When CrIr (space group P-6m2) is calculated with MVS, the density of states within about 0.4 eV of the Fermi level is 0.940 states/eV per atom.